First-principles data

We ran HSE06 on In7GaAl8As16 [P-4] and found that its calculated band gap with spin-orbit coupling is 1.52 eV.
When monoclinic La8Ga16O35S [Cm, #8] is calculated with r²SCANh, the calculated band gap with spin-orbit coupling is 3.99 eV, the density is 5.89 g/cm³ and the energy above competing phases is 104 meV/atom.
We ran HSE06 on monoclinic Cs8NiPt3As8 [C2/m, #12] and found that its calculated band gap with spin-orbit coupling is 1.50 eV, its density is 5.58 g/cm³ and its energy above competing phases is -2 meV/atom.
We ran HSE06 on cubic BiZn6IO12 [Pa-3, #205] and found that its calculated band gap with spin-orbit coupling is 2.07 eV.
We ran r²SCANh on Sr16Ti6IrNbO32 [P1] and found that its calculated band gap with spin-orbit coupling is 1.66 eV, its density is 5.40 g/cm³ and its energy above competing phases is -3 meV/atom.
We ran r²SCANh on triclinic TlCuZn12S14 [P1, #1] and found that its calculated band gap with spin-orbit coupling is 1.80 eV.
We ran HSE06 on Y23AgAl8O48 [P1] and found that its calculated band gap with spin-orbit coupling is 2.12 eV.
When orthorhombic Ra2Ba2O(O2)3 [Pmma, #51] is calculated with HSE06, the calculated band gap with spin-orbit coupling is 3.26 eV and the energy above competing phases is 26 meV/atom.
When rhombohedral NiGa32As32 [R3m, #160] is calculated with HSE06, the calculated band gap with spin-orbit coupling is 0.93 eV.
We ran HSE06 on monoclinic Na3Ba4AgTe3SeF4 [Cm, #8] and found that its calculated band gap with spin-orbit coupling is 2.85 eV.
We ran HSE06 on monoclinic Mg15AlTe16 [C2/m, #12] and found that its calculated band gap with spin-orbit coupling is 2.88 eV.
We ran r²SCANh on W4PoTe11O48 [P-1] and found that its calculated band gap with spin-orbit coupling is 2.60 eV, its density is 6.87 g/cm³ and its energy above competing phases is 43 meV/atom.
When monoclinic Mg3Zn12GeF32 [C2, #5] is calculated with HSE06, the calculated band gap with spin-orbit coupling is 4.72 eV.
We ran r²SCANh on K15MgIn15SnO32 [Cm] and found that its calculated band gap with spin-orbit coupling is 3.14 eV, its density is 5.35 g/cm³ and its energy above competing phases is 29 meV/atom.
When cubic Cs16Ag7In8RhCl48 [Fm-3m, #225] is calculated with HSEsol, the calculated band gap with spin-orbit coupling is 1.27 eV, the density is 4.14 g/cm³ and the energy above competing phases is 17 meV/atom.
We ran HSE06 on triclinic GeC11F24 [P1, #1] and found that its calculated band gap with spin-orbit coupling is 2.76 eV.
We ran HSEsol on monoclinic TlIn18Sb5S36 [Pm, #6] and found that its calculated band gap with spin-orbit coupling is 1.92 eV, its density is 4.86 g/cm³ and its energy above competing phases is 48 meV/atom.
When trigonal Cr2(TeO3)3 [P-3c1, #165] is calculated with HSE06, the calculated band gap with spin-orbit coupling is 3.50 eV.
When triclinic Mg11InSe4S8 [P1, #1] is calculated with r²SCANh, the calculated band gap with spin-orbit coupling is 1.38 eV and the energy above competing phases is 78 meV/atom.
When monoclinic Gd8RhTa7O32 [C2, #5] is calculated with HSE06, the calculated band gap with spin-orbit coupling is 1.99 eV.
We ran HSEsol on Tl2Ag7Zn16Al7Te32 [Cmm2] and found that its calculated band gap with spin-orbit coupling is 0.90 eV, its density is 5.70 g/cm³ and its energy above competing phases is 31 meV/atom.
We ran r²SCANh on triclinic PbLa7GaAl7O24 [P1, #1] and found that its calculated band gap with spin-orbit coupling is 1.80 eV and its energy above competing phases is 34 meV/atom.
When orthorhombic PdAl16Ti7O40 [Pmm2, #25] is calculated with HSE06, the calculated band gap with spin-orbit coupling is 3.14 eV, the density is 3.87 g/cm³ and the energy above competing phases is 39 meV/atom.
When cubic TcIn7Ga24P32 [P-43m, #215] is calculated with r²SCANh, the calculated band gap with spin-orbit coupling is 1.54 eV, the density is 4.36 g/cm³ and the energy above competing phases is 53 meV/atom.
We ran HSE06 on triclinic Lu11Y11Ag2O36 [P1, #1] and found that its calculated band gap with spin-orbit coupling is 1.84 eV.
We ran B3LYP on rhombohedral Ca15HfSn16O48 [R3, #146] and found that its calculated band gap with spin-orbit coupling is 1.99 eV, its density is 5.22 g/cm³ and its energy above competing phases is 45 meV/atom.
We ran r²SCANh on monoclinic Zn16Sn7TeO32 [C2/m, #12] and found that its calculated band gap with spin-orbit coupling is 1.78 eV, its density is 6.44 g/cm³ and its energy above competing phases is 49 meV/atom.
When monoclinic PbHfGe4O12 [C2/m, #12] is calculated with HSE06, the calculated band gap with spin-orbit coupling is 2.94 eV.
When cubic YIn15N16 [I-43m, #217] is calculated with HSE06, the calculated band gap with spin-orbit coupling is 0.80 eV.
We ran HSEsol on Cd27Be6Ga2S35 [P1] and found that its calculated band gap with spin-orbit coupling is 0.82 eV, its density is 4.65 g/cm³ and its energy above competing phases is 51 meV/atom.
When triclinic Ge12Si12O47Te [P1, #1] is calculated with HSE06, the calculated band gap with spin-orbit coupling is 3.58 eV.
We ran HSEsol on Mg27Cd8SnTe36 [Pm] and found that its calculated band gap with spin-orbit coupling is 2.31 eV, its density is 4.34 g/cm³ and its energy above competing phases is 20 meV/atom.